Simulation summary

crystal, system, functional, remark, thermochemical threshold at 0 K [eV]
the gas-phase ion-pair formation e⁻ + RhCp(vtms) → Rh(vtms)⁺ (rearranged) + Cp⁻ + e⁻, vtms: vinyltrimethylsilane, ωB97M-V//ωB97X-D3(BJ), not checked against measurements, 8.12
the gas-phase dissociative ionization e⁻ + Y(OEt)3 → Y(OEt)2⁺ + OEt + 2 e⁻, -, r2SCAN-D4//ωB97X-D3(BJ), not checked against measurements; a structure keeps a stray imaginary mode, 9.80
gas-phase ion-pair formation e⁻ + PtF(acac) → Pt(acac)⁺ + F⁻ + e⁻, acac: acetylacetonato, PBE0-D3(BJ)//ωB97X-D3(BJ), not checked against measurements, 8.12
gas-phase dissociative electron attachment e⁻ + PCl2(hmds) → PCl2 + hmds⁻, hmds: bis(trimethylsilyl)amido, r2SCAN-D4//ωB97X-D3(BJ), not checked against measurements, 0.89
gas-phase ion-pair formation e⁻ + NbF5(NMe3) → NbF5⁻ + NMe3⁺ + e⁻, -, ωB97M-V//ωB97X-D3(BJ), not checked against measurements, 7.09
gas-phase dissociative electron attachment e⁻ + CoCp(CO)(SMe2) → CoCp(CO)⁻ + Me2S, -, ωB97M-V//ωB97X-D3(BJ), not checked against measurements; the double hybrid and the other functionals disagree; a ground state's spin is unsure; spin-contaminated, -0.24
gas-phase ion-pair formation e⁻ + MoO(NMe2) → MoO⁻ + NMe2⁺ (rearranged) + e⁻, -, CCSD(T)//ωB97X-D3(BJ), not checked against measurements; some of this molecule's thresholds have a large triples correction; a ground state's spin is unsure, 8.23
gas-phase dissociative ionization e⁻ + Co(CO)2(NO)(py) → Co(CO)(NO)(py) + CO⁺ + 2 e⁻, py: pyridine, PBE0-D3(BJ)//ωB97X-D3(BJ), not checked against measurements, 15.25